First-principles data

orthorhombic yttrium iron carbide (Y2FeC4) (Ibam) was studied in PBEsol+DMFT, where its long-time d-shell moment in the paramagnet (maximum over sites) equals 0.071 Bohr magnetons and its largest instantaneous d-shell magnetic moment equals 1.722 Bohr magnetons.